* trigonal NbW3Se7Te (P3m1): rVV10 density of states within about 0.4 eV of the Fermi level 0.297 states/eV per atom, shear modulus (Hill average) 30.37 GPa, Young's modulus (Hill average) 75.63 GPa, elastic constant C11 157.3 GPa, elastic constant C12 38.62 GPa, elastic constant C13 13.83 GPa
* Zr2TaCN (C2): PBEsol (remark: without LO-TO splitting) top optical phonon 639 cm-1
* rhombohedral RbNaO (R-3m): r²SCAN density 3.231 g/cm³, mean distance to the nearest neighbour 2.450 Å, lattice constant a 4.024 Å, lattice constant c 27.37 Å, mean distance from the Na site to its 4 nearest neighbours 2.427 Å
* monoclinic InSbS4 (P2/m), -1.5% axial strain along [010] at fixed cross-section: rVV10 (remark: doubtful: it relaxed to a cell whose proportions differ from the given one's by over 8%) energy relative to the unstrained cell 1.897 meV/atom, uniaxial stress, positive in tension -1.761 GPa
* tetragonal OCl2 (I41/amd): rVV10 (remark: without LO-TO splitting) top optical phonon 575 cm-1
* monoclinic ZnSeF (C2): MACE-MPA-0+D3(BJ) (machine-learned potential) (remark: without LO-TO splitting) top optical phonon 430 cm-1
* Na2InSbI5Br (P1): r²SCAN mean electronic relative permittivity 5.463, long-wavelength refractive index (mean over directions) 2.337
* hexagonal Nb4GaGeC2 (P-6m2): HSE06 calculated band gap 0.00 eV
* monoclinic Na2ScSbTe4 (P2/m): PET-OMat-S (machine-learned potential) shear modulus (Hill average) 17.09 GPa, Young's modulus (Hill average) 42.94 GPa, Poisson's ratio (Hill average) 0.257, longitudinal speed of sound in a polycrystal 3.284 km/s, transverse speed of sound in a polycrystal 1.879 km/s, elastic Debye temperature 197.8 K
* trigonal Hf4Al2CN (P-3m1): PBEsol bulk modulus 154 GPa
* cubic CaInLaGa (F-43m): PBEsol+D3 lowest optical phonon at the zone centre (negative if imaginary) 99.17 cm⁻¹
* tetragonal Ni3Pd (I4/mmm): EAM (force field) (remark: without LO-TO splitting) top optical phonon 280 cm-1
* monoclinic ordered Ta0.5Nb0.5PtPd4 (C2/m): r²SCAN volume 15.3 Å³/atom
* orthorhombic ordered In0.25Al0.75 (Cmmm): r²SCAN volume 18.5 Å³/atom
* SrK2SiS3Se (P1): PBEsol (remark: without LO-TO splitting) top optical phonon 504 cm-1
* Fe2Co3Ge (P-3m1), -3% uniaxial strain along [0001]: PBEsol+SOC net moment 1.66 μB/atom